First-principles data

Within ωB97M-V//r2SCAN+rVV10, the reaction Hf(CO)2* + 4 F* → Hf vacancy + HfF4(CO)2(g) at a top Hf atom (originally bonded to 6 F; already out on the surface, 6.3 Å from its lattice site) on fluorinated m-HfO$_{2}$($\bar{1}$11) with 18.3 F/nm² (rebuilt surface structure, A$_{cell}$ = 1.31 nm²) (remark: not checked against measurements; the surface has many rebuilt forms, and lower ones may exist; the surface is metastable, as it has a lower form) is found to have an energy to desorb the etch product of 2.92 eV.